DFT results

When an O atom (bonded to 2 Si at 1.62 to 1.65 Å with an angle of 137°; 3.8 Å from the defect's centre; 0.5 Å into the amorphous SiO2 from the interface) at a Si dangling bond (backed by three Si, a centre of the Pb family) (charge +1; 1.5 Å into the Si from the interface) in a stack of SiO₂ layer on the (111) surface of silicon is calculated with r²SCAN ΔSCF on HSE06 geometries (remark: atoms' shifts narrowly missed their lab check; one small model of the interface; a final state kept from drawing electrons into an empty level), the core-level O 1s binding-energy shift (relative to the mean line inside the amorphous SiO2 without the defect) is -0.77 eV. When an O atom (bonded to 2 Hf at 1.99 to 2.11 Å and 2 Zr at 2.14 to 2.82 Å; 3.3 Å from the defect's centre; 3.9 Å into the orthorhombic Hf0.5Zr0.5O2 from the electrode's outer plane that the polarization points towards) at N on O's site (1.5 Å outside the electrode's outer plane that the polarization points towards) in a stack of o-phase Hf₀.₅Zr₀.₅O₂ MIM stack (TiN(111) electrodes, O excess of 5.6 atoms nm⁻²) is calculated with r²SCAN ΔSCF (remark: atoms' shifts narrowly missed their lab check; one small model of the interface; the oxide has a head-to-head domain wall; the shift's zero is unsure by a few tenths of an eV), the core-level O 1s binding-energy shift (relative to the mean line 3 to 5.5 Å from the metal in the orthorhombic Hf0.5Zr0.5O2 without the defect) is -0.32 eV. We ran r²SCAN ΔSCF on an O atom (of a hydroxyl; neighbours In at 2.20 Å (which has 5 O), In at 2.24 Å (6 O), In at 2.27 Å (6 O); H at 1.017 Å; 1.02 Å from the defect) at an O vacancy holding two H (charge +2; as one H on metal and a hydroxyl; the missing O was bonded to 4 In; nearest metals In at 2.2 Å, In at 2.2 Å, In at 2.2 Å, In at 2.7 Å and In at 3.8 Å) in amorphous In-Ga-O with In:Ga = 3:1 (remark: a learned potential made the glass; without the cell's charged background, about 0.2 eV higher per unit of positive charge) and found that its core-level O 1s binding-energy shift (relative to its element's mean in the defect-free film) is 1.14 eV. We ran PBEsol ΔSCF on HSE06 geometries on an O atom (bonded to 1 H at 0.97 Å, 1 Zn at 2.01 Å and 1 Sn at 2.02 Å; bonded to the added H and Sn; 1.5 Å into the amorphous InGa3Zn2O8 from the interface) at Sn on Ga's site with added H (charge +2; 0.6 Å into the amorphous InGa3Zn2O8 from the interface) in a stack of all-amorphous Al₂O₃-on-InGa₃Zn₂O₈ stack (remark: atoms' shifts narrowly missed their lab check; one small model of the interface; includes a wider rearrangement of the stack; an unsure alignment) and found that its core-level O 1s binding-energy shift (relative to the mean line inside the amorphous InGa3Zn2O8 without the defect) is 0.93 eV, its initial-state part of the O 1s shift (relative to the mean line inside the amorphous InGa3Zn2O8 without the defect) is 0.25 eV and its final-state (screening) part of the O 1s shift (relative to the mean line inside the amorphous InGa3Zn2O8 without the defect) is 0.68 eV. We ran r²SCAN ΔSCF on r²SCAN+rVV10 geometries on an O atom (bonded to C and Ti) of intact adsorbed Ti(OiPr)4 on bare Ru(0001) (coverage 0.63 per nm²) (remark: not checked against measurements; a charge-transfer final state, so the main line may lie higher) and found that its core-level O 1s binding-energy shift (relative to O bonded to C and Ti in gaseous Ti(OiPr)4, after adding the adsorbate-free surface's work function) is 0.07 eV and its final-state (screening) part of the O 1s shift (relative to O bonded to C and Ti in gaseous Ti(OiPr)4, after adding the adsorbate-free surface's work function) is -1.96 eV. We ran HSE06 ΔSCF on an O atom (bonded to 1 Si at 1.72 Å and 2 Al at 1.87 to 1.96 Å; 2.3 Å from the defect's centre; 0.9 Å into the amorphous Al2O3 from the interface at the Si face (0001) of 4H-SiC) at an O vacancy (charge 0; 2.9 Å into the amorphous Al2O3 from the interface at the Si face (0001) of 4H-SiC) in a stack of Al₂O₃/4H-SiC(0001) (remark: atoms' shifts narrowly missed their lab check; one small model of the interface) and found that its core-level O 1s binding-energy shift (relative to the same atom without the defect) is 0.12 eV. When an O atom (bonded to C, and to Al of the surface) of intact adsorbed COS on bare (0001) surface of α-Al₂O₃ (coverage 0.73 × 10¹⁴ cm⁻²) is calculated with PBEsol ΔSCF on r²SCAN+rVV10 geometries (remark: not checked against measurements), the core-level O 1s binding-energy shift (relative to O bonded to C in gaseous COS) is -2.46 eV. When an O atom (neighbours Ga at 1.78 Å (which has 4 O), Ga at 1.79 Å (4 O); 3.26 Å from the defect) at an O vacancy (charge 0; the missing O was bonded to 1 In and 2 Ga; nearest metals Ga at 1.4 Å, In at 2.0 Å, Ga at 2.7 Å, Ga at 2.9 Å and Ga at 3.3 Å) in amorphous In-Ga oxide (In:Ga = 1:5) is calculated with HSE06 ΔSCF on r²SCAN geometries (remark: not checked against measurements; a learned potential made the glass), the core-level O 1s binding-energy shift (relative to its element's mean in the defect-free film) is -1.03 eV. When an O atom (bonded to 3 Al at 1.77 to 1.84 Å; 3.4 Å from the defect's centre; 4.7 Å into the amorphous Al2O3 from the other interface) at an O vacancy (charge +2; 5.1 Å into the amorphous Al2O3 from the interface) in a stack of all-amorphous HfO₂-on-Al₂O₃ stack is calculated with r²SCAN ΔSCF on HSE06 geometries (remark: atoms' shifts narrowly missed their lab check; one small model of the interface; includes a wider rearrangement of the stack), the core-level O 1s binding-energy shift (relative to the same atom without the defect) is 1.74 eV. We ran HSE06 ΔSCF on an O atom (bonded to 2 Si at 1.61 to 1.64 Å with an angle of 158°; 2.2 Å from the defect's centre; at the Si0.75Ge0.25/SiO2 interface at the channel's lower face) at a Si dangling bond (backed by two Ge and one O) with added S (charge -1; 0.9 Å into the amorphous SiO2 from the Si0.75Ge0.25/SiO2 interface at the channel's lower face) in a stack of HfO₂/SiO₂/Si₀.₇₅Ge₀.₂₅(001) (channel strained to Si) (remark: atoms' shifts narrowly missed their lab check; one small model of the interface; the alloy is an ordered stand-in) and found that its core-level O 1s binding-energy shift (relative to the same atom without the defect) is -0.59 eV. When an O atom (of a hydroxyl; neighbours Zn at 2.10 Å (which has 4 O), In at 2.25 Å (5 O), In at 2.28 Å (6 O); H at 0.973 Å; 0.97 Å from the defect) at interstitial H (charge -1; as a hydroxyl; nearest metals Zn at 2.3 Å, In at 2.6 Å, In at 2.6 Å, Zn at 2.9 Å and In at 3.0 Å) in amorphous mixed oxide of indium, gallium and zinc in the atomic proportions 4:1:1 is calculated with r²SCAN ΔSCF (remark: a learned potential made the glass; it may ionize in a larger cell; metals trap two of the electrons, and in HSE06 such forms are almost never as stable as charge +1; without the cell's charged background, about 0.2 eV higher per unit of positive charge), the core-level O 1s binding-energy shift (relative to its element's mean in the defect-free film) is 1.59 eV. When Si on Ga's site next to Zn on Ga's site in beta-Ga2O3 in C2/m (charge 0, on the Ga site with 4 O at 1.84 to 1.87 Å, atom: O with 1 Si at 1.62 Å, 1 Ga at 1.97 Å and 1 Zn at 1.99 Å, 1.6 Å from the defect) is calculated with r²SCAN ΔSCF (remark: such values missed their lab check), the core-level O 1s binding-energy shift (relative to the same site in the perfect crystal) is 0.24 eV, the core-level O 1s binding-energy shift (relative to the mean over O's sites in the perfect crystal) is 0.36 eV, the initial-state part of the O 1s shift (relative to the same site in the perfect crystal) is -0.07 eV and the final-state (screening) part of the O 1s shift (relative to the same site in the perfect crystal) is 0.31 eV. We ran r²SCAN ΔSCF on r²SCAN+rVV10 geometries on an O atom (bonded to C; O-C 1.14 Å; one of 3 alike) of intact adsorbed dicobalt hexacarbonyl tert-butylacetylene on bare NiSi(010), in the setting Pnma, whose b is the shortest axis (coverage 0.44 per nm²) (remark: not checked against measurements; the thin slab distorts; the surface is metastable, as it has a lower form; partly dissociated, with a bond stretched by over 18%; a bond of the surface opens; a charge-transfer final state, so the main line may lie higher) and found that its core-level O 1s binding-energy shift (relative to O bonded to C in gaseous CCTBA, after adding the adsorbate-free surface's work function) is -2.01 eV and its final-state (screening) part of the O 1s shift (relative to O bonded to C in gaseous CCTBA, after adding the adsorbate-free surface's work function) is -1.83 eV. When Ge on Zr's site next to Sr on Zr's site in monoclinic ZrO2 in P21/c (charge -2, atom: O with 1 Ge at 1.81 Å, 1 Zr at 2.10 Å and 1 Sr at 2.39 Å, 1.8 Å from the defect) is calculated with PBEsol ΔSCF on r²SCAN geometries (remark: such values missed their lab check), the core-level O 1s binding-energy shift (relative to the same site in the perfect crystal) is -0.55 eV and the core-level O 1s binding-energy shift (relative to the mean over O's sites in the perfect crystal) is -0.77 eV. We ran r²SCAN ΔSCF on an O atom (neighbours In at 2.01 Å (which has 5 O), In at 2.05 Å (5 O), In at 2.09 Å (5 O); 2.54 Å from the defect) at an O vacancy with one H 2.9 Å away (charge -1; as H on metal; the missing O was bonded to 2 In, 1 Ga and 1 Zn; the metals nearest to the vacant site are In at 1.4 Å, Ga at 1.7 Å, In at 2.5 Å, Zn at 2.5 Å and In at 3.6 Å) in amorphous In-Ga-Zn oxide (In:Ga:Zn = 3:1:1) (remark: not checked against measurements; a learned potential made the glass; metals trap two of the electrons, and in HSE06 such forms are almost never as stable as charge +1; without the cell's charged background, about 0.2 eV higher per unit of positive charge) and found that its core-level O 1s binding-energy shift (relative to its element's mean in the defect-free film) is -0.62 eV. We ran r²SCAN ΔSCF on the O atom (of those within 4 Å) whose 1s level changes most at an O vacancy (charge 0) in amorphous In-Ga-O with In:Ga = 2:1 (remark: not checked against measurements; a learned potential made the glass; some sites may ionize in a larger cell; some sites aren't minima in HSE06; some sites include a lasting rearrangement of the glass) and found that its core-level O 1s binding-energy shift (relative to its element's mean in the defect-free film, mean over 29 sites) is 0.04 eV, its core-level O 1s binding-energy shift (relative to its element's mean in the defect-free film, lowest of 29 sites) is -0.62 eV, its core-level O 1s binding-energy shift (relative to its element's mean in the defect-free film, highest of 29 sites) is 0.87 eV, its scatter (1σ) of the core-level O 1s binding-energy shift (over 29 sites) is 0.41 eV, its core-level O 1s binding-energy shift (relative to its element's mean in the defect-free film, mean over the 4 sites where it's bonded to 2 In and 1 Ga) is -0.38 eV and its core-level O 1s binding-energy shift (relative to its element's mean in the defect-free film, mean over the 6 sites where it's bonded to 2 In and 2 Ga) is 0.16 eV.